crystal, space group, system, theory, remark, minimum Hf–P interatomic distance in charge state +1 [Å], off-center displacement of Hf (charge state +1) [Å], minimum Hf–P interatomic distance in charge state 0 [Å], off-center displacement of Hf (charge state 0) [Å]
zinc-blende BP, F-43m, Hf on B's site, DD-RSH-CAM, this charge state isn't settled, 2.30, 0.90, 2.31, 0.98